| Compound | Case | Method | Remark | Etch product desorption energy [eV] |
|---|---|---|---|---|
| non-crystalline ZrF₄ | reaction ZrBr* + 3 F* → Zr vacancy + ZrF3Br(g) at a top Zr atom (originally bonded to 6 F), 1.39 nm² cell | HSE06-D3(BJ)//r2SCAN+rVV10 | not checked against measurements; one site of one small amorphous model | 2.71 |
| α-PdCl2(110) | reaction Pd(N2H4)* + 2 Cl* → Pd vacancy + PdCl2(N2H4)(g) at a top Pd atom (originally bonded to 4 Cl), 1.55 nm² cell | r2SCAN+rVV10 | not checked against measurements | 3.91 |
| YF₃ (010) surface | reaction YBr2* + F* → Y vacancy + YFBr2(g) at a top Y atom (originally bonded to 8 F), 1.66 nm² cell | r2SCAN+rVV10 | not checked against measurements | 6.37 |
| fluorinated monoclinic HfO2(-111), with 18.3 F per nm² | reaction Hf(NH3)* + 4 F* → Hf vacancy + HfF4(NH3)(g) at a top Hf atom (originally bonded to 6 F; already out on the surface, 6.3 Å from its lattice site), in a rebuilt form of the surface, 1.31 nm² cell | RPBE//r2SCAN+rVV10 | not checked against measurements; the surface has many rebuilt forms, and lower ones may exist; the surface is metastable, as it has a lower form | 0.21 |
| CaF₂ (111) surface | reaction Ca(py)* + 2 F* → Ca vacancy + CaF2(py)(g) (py = pyridine) at a top Ca atom (originally bonded to 7 F), 1.52 nm² cell | HSE06-D3(BJ)//r2SCAN+rVV10 | not checked against measurements | 6.08 |
| fluorinated rutile SnO2(110), with 9.3 F per nm² | reaction Sn(NH3)* + 4 F* → Sn vacancy + SnF4(NH3)(g) at a top Sn atom (originally bonded to 5 O and 1 F), 1.29 nm² cell | ωB97M-V//r2SCAN+rVV10 | not checked against measurements; a state may be metastable; sensitive to the slab's thickness | 5.72 |
| BaF₂ (111) surface | reaction Ba(TMEDA)* + 2 F* → Ba vacancy + BaF2(TMEDA)(g) (TMEDA = tetramethylethylenediamine) at a top Ba atom (originally bonded to 7 F), 1.48 nm² cell | HSE06-D3(BJ)//r2SCAN+rVV10 | not checked against measurements | 5.76 |
| α-AlF₃(011̄2) with an added AlF₃ monomer | reaction Al(THF)* + 3 F* → AlF3(THF)(g) at the added Al atom (originally bonded to 5 F), 1.92 nm² cell | HSE06-D3(BJ)//r2SCAN+rVV10 | not checked against measurements; a state may be metastable | 2.48 |